Simulation summary

r²SCAN+rVV10 predicts that the reaction Al* + 3 F* + 2 Al(CH3)3(g) → 3 AlF(CH3)2(g) at the added Al atom (originally bonded to 5 F) on α-AlF3(01-12) with one added AlF3 unit (1.92 nm² cell) (remark: this method missed its lab check on which materials etch) has an energy of the overall reaction per atom removed of 2.97 eV.

RPBE//r²SCAN+rVV10 predicts that the reaction Al* + 3 F* + 3 CH4(g) → Al vacancy + Al(CH3)3(g) + 3 HF(g) at a top Al atom (originally bonded to 2 O and 2 F) on a-Al₂O₃ surface, F surface density 7.2 nm⁻² (1.11 nm² cell) (remark: r2SCAN+rVV10 missed its lab check on which materials etch; one patch of a glass that a learned potential made; the surface is metastable, as it has a lower form) has an energy of the overall reaction per atom removed of 7.36 eV.

HSE06-D3(BJ)//r²SCAN+rVV10 predicts that the etch reaction ZrF4(s) + 3 HCOOH(g) → ZrF(HCOO)3(g) + 3 HF(g) of bulk ZrF4 in C2/c (remark: only r2SCAN+rVV10 has a lab check's verdict) has an energy of the overall reaction per atom removed of 2.89 eV.

r²SCAN+rVV10 gives the reaction Hf* + 4 Cl* + Hacac(g) → Hf vacancy + HfCl3(acac)(g) + HCl(g) at a top Hf atom (originally bonded to 4 O and 3 Cl) on chlorinated monoclinic HfO₂(-111) surface at a Cl coverage of 9.2 nm⁻² (1.31 nm² cell) (remark: this method missed its lab check on which materials etch; includes the strain of a crowded layer; may include a rearrangement of the surface) an energy of the overall reaction per atom removed of 1.07 eV.

HSE06-D3(BJ)//r²SCAN+rVV10 gives the reaction Zr* + 4 F* + NH3(g) → Zr vacancy + ZrF3(NH2)(g) + HF(g) at a top Zr atom (originally bonded to 6 F) on β-ZrF₄(100) slab (1.54 nm² cell) (remark: r2SCAN+rVV10 missed its lab check on which materials etch) an energy of the overall reaction per atom removed of 4.28 eV.